The initial uptake of bis(ethylcyclopentadienyl)ruthenium after the inhibitor bis(dimethylamino)dimethylsilane (100 Pa; a full layer wherever it stays) on clean Ru(0001) versus hydroxylated monoclinic ZrO2(-111) with bridging OH at 4.5 per nm² (at 10 Pa precursor) was studied in transition-state theory on rev-vdW-DF2//r2SCAN+rVV10 (no better than guessing on published processes) (remark: this method missed its lab check on sticking probabilities; first steps on ideal surfaces, not a film's selectivity; this approach missed its lab check on selectivity; uptake on Ru(0001) is rough; uptake on ZrO2 may be too low), where its log10 of the relative uptake rate on Ru(0001) versus ZrO2 at 150 °C equals 62.2.